tetragonal Rh2SrSiAs (#107) by r²SCAN => volume 18 Å³ per atom
monoclinic In5Fe2Hf4 (#10) by r²SCAN (remark: metallic, and in good metals electrons carry most of the heat) => Pugh's ratio B/G 1.66, P-wave velocity V_P 4.12 km/s, shear wave velocity 2.38 km/s, average sound speed v_avg 2.65 km/s, T_Debye 290 K, lower limit of lattice thermal conductivity 0.67 W m-1 K-1
tetragonal Ag2SrP4O12 (#125) by r²SCAN => shear modulus μ 30.1 GPa, E 79.7 GPa, Poisson ratio (ν) 0.33, mass density 4.08 g/cm^3, bulk modulus of elasticity 76.7 GPa, universal anisotropy index A^U 0.19
CsCaScBr6 (P312) by r2SCAN+rVV10 => m*_DOS (electrons) 22 m_e, effective density of states in the conduction band at 300 K 2.6e+21 per cm³, gap to the next-higher conduction band 0.00 eV, effective hole mass 6.1 m_e, m*_DOS,h 12 m_e, VB effective density of states at 300 K 1.1e+21 per cm³
tetragonal IrCo3La2P4 (#115) by r²SCAN => occupation n_5d per La atom 2.4, lanthanum 5d band centre (filled states only, Fermi level at zero) -3.40 eV, occupation n_4f per La atom 0.2, lanthanum 4f band centre (filled states only, Fermi level at zero) -2.13 eV, occupation n_3d per Co atom 7.9, cobalt 3d band centre (filled states only, Fermi level at zero) -1.82 eV
orthorhombic Nb2SrF11 (#72) by r²SCAN => spin polarisation of the current 100 %
triclinic C13H10Cl2O3S (#2) by r2SCAN with spin–orbit coupling => spin splitting ΔE_VB 0.00 meV, linear-in-k valence-band spin-splitting parameter 0.00 eV Å, conduction-band spin splitting 0.00 meV, k-linear conduction-band spin-splitting coefficient 0.00 eV Å
triclinic Ba2C4O4N4 (#2) by r²SCAN => bulk modulus 47 GPa